DFT results

V-Mn-Ru compound V3Mn2Ru (space group P4/mmm, #123) / r2SCAN meta-GGA / interband ε2 (3 eV): 24 / interband ε2 (5 eV): 11
Ca-Zn-Ga compound CaZn6Ga2 (space group P4/mmm, #123) / r2SCAN meta-GGA / interband ε2 (3 eV): 19 / interband ε2 (5 eV): 3.1
Ga-Al compound Ga2Al5 (space group C2/c, #15) / r2SCAN meta-GGA / interband ε2 (0.5 eV): 205 / interband ε2 (0.75 eV): 94 / interband ε2 (1 eV): 63 / interband ε2 (1.25 eV): 64 / interband ε2 (1.5 eV): 49 / interband ε2 (2 eV): 21
lanthanum platinum gallium germanide (La2Pt3GaGe4) (space group P-4m2, #115) / r2SCAN meta-GGA / interband ε2 (3 eV): 14 / interband ε2 (5 eV): 8.2
palladium tin germanide (Pd3Sn2Ge) (space group P21/m, #11) / r2SCAN meta-GGA / interband ε2 (3 eV): 12 / interband ε2 (5 eV): 7.7
Sc2GaAlC (space group P4/mmm) / r2SCAN meta-GGA / interband ε2 (0.5 eV): 27 / interband ε2 (0.75 eV): 32 / interband ε2 (1 eV): 43 / interband ε2 (1.25 eV): 33 / interband ε2 (1.5 eV): 24 / interband ε2 (2 eV): 21
Ca-Ag-Al compound Ca2Ag12Al5 (space group R-3m, #166) / r2SCAN meta-GGA / interband ε2 (3 eV): 6.8 / interband ε2 (5 eV): 4.5
Ba3ScTe2O9 (space group P-3m1, #164) / r2SCAN meta-GGA / interband ε2 (3 eV): 2.9 / interband ε2 (5 eV): 2.4